According to DFT-r2SCAN, Na₃LaOBr₄ in #129 has a r2SCAN electronic dielectric constant of 3.12. According to DFT-r2SCAN, CaAl₂P₂ in #194 has a r2SCAN electronic dielectric constant of 9.15. At the DFT-r2SCAN level, SrBeSiO₄ in #82 shows a r2SCAN electronic dielectric constant of 2.72. According to DFT-r2SCAN, Zn₂PF in #4 has a r2SCAN electronic dielectric constant of 6.77.